First-principles data

Compound; Space group; Functional; Optical dielectric constant ε∞ calculated with HSE06; expt.
ZrCuPS; P3m1, #156; HSE06, on the structure from r2SCAN; 14.41; -
SnO; P213; HSE06, on the structure from r2SCAN+rVV10; 6.83; -
RbLi2ErBr4Cl2; C2, #5; HSE06, on the structure from r2SCAN+rVV10; 2.64; -
LiTiO(PO4); Pnma; HSE06, on the structure from r2SCAN+rVV10; 3.39; -
Gd2Ni2O7; Fd-3m, #227; HSE06, on the structure from r2SCAN; 9.15; -
GdBiFe2O6; Pmn2_1, #31; HSE06, on the structure from r2SCAN; 6.03; -
gallium monoiodide; Cmcm, #63; HSE06, on the structure from rev-vdW-DF2; 8.47; -
Hf2O3Se; P2_1, #4; HSE06, on the structure from r2SCAN+rVV10; 5.55; -
CdI2-type hafnium disulphide; -; HSE06, on the structure from r2SCAN+rVV10; 6.87; electronic permittivity 6.2 (in the basal plane, infrared reflectivity)
CrTiVO6; Pc, #7; HSE06, on the structure from r2SCAN+U; 6.38; -
K5V10O27F; Pm; HSE06, on the structure from r2SCAN; 3.57; -
calcium metaborate; Pbcn, #60; HSE06, on the structure from r2SCAN; 2.65; -